Calculations on ScAuAl2 (Cmcm) with r2SCAN yield an elastic constant (C11) of 210 GPa, an elastic constant (C12) of 56.9 GPa, an elastic constant (C13) of 95.9 GPa, an elastic constant (C22) of 222 GPa, an elastic constant (C23) of 71.2 GPa and an elastic constant (C33) of 148 GPa.

Calculations on CuZrAs2 (P4/nmm) with r2SCAN yield a quadrupole coupling size (Cu) of 2.94 MHz and a highest NQR line (Cu) of 1.47 MHz.